{"formula": "SrAgP3O9", "sg": "P-1", "xc": "DFT (r2SCAN)", "elastic modulus c11 [GPa]": 158, "elastic modulus c12 [GPa]": 38.9, "elastic modulus c13 [GPa]": 42.2, "elastic modulus c22 [GPa]": 95.4, "elastic modulus c23 [GPa]": 37.9, "elastic modulus c33 [GPa]": 76.1}
{"formula": "YPd2Au4", "sg": "I4/mmm", "xc": "DFT (r2SCAN)", "volume per atom [A^3/atom]": 18.4}
{"formula": "CuRhSi", "sg": "P4/nmm, #129", "xc": "DFT (r2SCAN)", "volume per atom [A^3/atom]": 12.5}
{"formula": "N₆TaTi₅", "sg": "C2/m, #12", "xc": "DFT (r2SCAN)", "elastic modulus c11 [GPa]": 549, "elastic modulus c12 [GPa]": 166, "elastic modulus c13 [GPa]": 195, "elastic modulus c22 [GPa]": 546, "elastic modulus c23 [GPa]": 196, "elastic modulus c33 [GPa]": 518}
{"formula": "PtCuAu2", "sg": "P4mm", "xc": "DFT (r2SCAN)", "interband ε2 averaged over 800–2500 nm": 30}
{"formula": "ordered CaAuGa₀.₅Al₁.₅", "sg": "Cm, #8", "xc": "DFT (r2SCAN)", "elastic modulus c44 [GPa]": 73.7, "elastic modulus c55 [GPa]": 49.5, "elastic modulus c66 [GPa]": 41.6, "elastic modulus c15 [GPa]": 0.5, "elastic modulus c25 [GPa]": 1.4, "elastic modulus c35 [GPa]": 0.8}
{"formula": "ZrCu5", "sg": "F-43m", "xc": "DFT (r2SCAN)", "real permittivity ε′ at 633 nm": -4.0, "absorptive part ε2 of the complex permittivity for 633 nm light": 26}
{"formula": "CuGePdRh", "sg": "F4̄3m, #216", "xc": "DFT (r2SCAN)", "imaginary part of the interband dielectric function at 0.5 eV": 35, "imaginary part of the interband dielectric function at 0.75 eV": 23, "imaginary part of the interband dielectric function at 1 eV": 17, "imaginary part of the interband dielectric function at 1.25 eV": 19, "imaginary part of the interband dielectric function at 1.5 eV": 16, "imaginary part of the interband dielectric function at 2 eV": 16}
{"formula": "RhV₂Zr₂", "sg": "I4/mmm, #139", "xc": "DFT (r2SCAN)", "electron occupation of the 4d subshell per zirconium atom": 3.1, "centroid of the occupied Zr 4d PDOS (EF = 0) [eV]": -2.27, "electron occupation of the 3d subshell per vanadium atom": 3.9, "centroid of the occupied V 3d PDOS (EF = 0) [eV]": -1.52, "electron occupation of the 4d subshell per rhodium atom": 8.3, "centroid of the occupied Rh 4d PDOS (EF = 0) [eV]": -3.17}
{"formula": "GeRbScSe₃", "sg": "P2₁/m, #11", "xc": "hybrid DFT (HSE06)", "calculated band gap [eV]": 1.55}
{"formula": "La3RuAu2", "sg": "Cmmm", "xc": "DFT (r2SCAN)", "⟨q_Bader⟩(La) [e]": 1.37, "⟨q_Bader⟩(Ru) [e]": -1.44, "⟨q_Bader⟩(Au) [e]": -1.33}
{"formula": "Ge₆HfMn₄", "sg": "Fmm2, #42", "xc": "DFT (r2SCAN)", "resistivity–mean free path product along the worst axis [×10⁻¹⁶ Ω m²]": 40.4}
{"formula": "Ru₂Sc₅", "sg": "C2/c, #15", "xc": "DFT (r2SCAN)", "elastic modulus c11 [GPa]": 120, "elastic modulus c12 [GPa]": 55.6, "elastic modulus c13 [GPa]": 66.4, "elastic modulus c22 [GPa]": 94.4, "elastic modulus c23 [GPa]": 78.2, "elastic modulus c33 [GPa]": 120}
{"formula": "BiC₂Hf₄P", "sg": "P6̄m2, #187", "xc": "DFT (r2SCAN)", "average atomic basin volume of hafnium from Bader analysis [Å³]": 13.1, "average atomic basin volume of carbon from Bader analysis [Å³]": 14.9, "average atomic basin volume of bismuth from Bader analysis [Å³]": 29.6, "average atomic basin volume of phosphorus from Bader analysis [Å³]": 21.3}
{"formula": "SrRu2Sn2B", "sg": "P4/mmm", "xc": "DFT (r2SCAN)", "electron occupation of the 2p subshell per boron atom": 2.2, "centroid of the occupied B 2p PDOS (EF = 0) [eV]": -4.15}
{"formula": "CoLa₄Mg", "sg": "F4̄3m, #216", "xc": "DFT (r2SCAN)", "dip position in the reflection spectrum [nm]": 440, "dip reflectivity R_dip [%]": 57}